compound & space group & case & functional & remark & result \\
\hline
bixbyite indium oxide & Ia$\bar{3}$, No. 206 & bismuth on the indium site (BiIn), charge +1, spin 1/2, on the In site with 6 O at a mean 2.19 Å, about C2 symmetry, nucleus: In with 6 O at 2.12 to 2.26 Å, 3.42 Å from the atom with the most spin, mean of 2 alike & DFT-HSE06 & the sign means little, as η is near 1 & ¹¹⁵In nuclear quadrupole coupling constant -84.0 MHz; η$_Q$ 0.93 \\
hydroxylated monoclinic-phase HfO$_2$($\bar{1}$11) at 2.3 terminal plus 2.3 bridging OH per nm² & - & reaction O-H* + SiH2Me2 → O-SiHMe2* + H2 (first ligand exchange), 1.31 nm² cell & HSE06-D3(BJ)//r2SCAN+rVV10 & not checked against measurements & reactant E$_{ad}$ (negative for exothermic adsorption) -0.85 eV; reaction energy from separated reactants to separated products at the most favorable site found -1.48 eV \\
bare Co(0001) & - & surface Co atom (bonded to 9 Co, and to C of the adsorbate; 0.1 Å above the adsorbate-free surface's top heavy atom; one of 3 alike) beside reacted ZnMe2 (split into CH3Zn (on Co) and CH3 (on Co)), coverage 1.19 per nm² & RPBE ΔSCF on r2SCAN+rVV10 geometries & its lab check passed, but had no case like this; its calibration, in a metal, may not carry over; other products may be lower; about the mean of a spin-split line & Co 2p3/2 BE (vs. E$_F$, one-point calibration to experiment) 778.17 eV \\
hydroxylated rutile SnO2(110), with 4.7 terminal OH and 4.7 bridging OH per nm² & - & surface Sn atom (bonded to 5 O, and to O of the adsorbate; 2.0 Å below the adsorbate-free surface's top heavy atom) beside the adsorbed product of the step OH* + CF3COOH → O2CCF3* + H2O, coverage 0.78 per nm² & r2SCAN+rVV10 & the product may have lower forms & min. Sn-O bond distance 2.05 Å; d$_{max}$(Sn–O) 2.07 Å; d(Sn–O_ads) 2.08 Å \\
H-terminated Si$_{0.5}$Ge$_{0.5}$(100)-(2×1) (one H per dimer atom) & - & C atom (in C2H6In; bonded to 3 H and In; one of 2 alike) of the adsorbed product of the step Si-H* + InMe3 → Si-InMe2* + CH4, coverage 0.82 per nm² & HSE06 ΔSCF on r2SCAN+rVV10 geometries & not checked against measurements; one random arrangement of the alloy; the product may have lower forms & C 1s CLS (ref.: C bonded to 3 H and In in InMe3 gas) -1.22 eV \\
Cl-covered RuAl(110) (4.0 Cl/nm² on the terrace) & - & etch step *RuCl + *Cl → RuCl2(g) (the Ru is an adatom, and takes Cl from the terrace), 1.00 nm² cell & RPBE//r2SCAN+rVV10 & not checked against measurements; its electronic state is in doubt; r2SCAN+rVV10's magnetism here may be an artefact; the product is barely a minimum & transition-state energy relative to the adsorbed products 0.08 eV \\
the gas-phase ligand exchange HfH3Cl + BH3 → HfH4 + BH2Cl & - & - & ωB97X-D3(BJ) & - & change in entropy from reactants to products at 298 K and 1 bar -1.1 J/(mol K); zero-point vibrational energy contribution to the heat of reaction -3.0 kJ/mol \\
COOH on Cp-precovered Rh(111) (1.9 Cp/nm²) & - & 1.57 nm² cell & rev-vdW-DF2 & this method missed its lab check on clean surfaces; the clean surface's cell may differ in width & coverage-induced change in adsorption energy from the clean surface (positive if weaker) -0.09 eV \\